DFT results

Task: estimate the PBEsol result for Ge substituting for Se in stannite-type SnZnCu2Se4 (1/16 substitution).
Answer: substitution energy 1.8 eV